Task: estimate the HISS result for Cd₂HgSSe₂ (No. 156).
Answer: electron effective mass 0.10 m_e

Task: estimate the rVV10 result for WMoS2Te2 (Pm) (remark: doubtful).
Answer: electron effective mass 0.86 m_e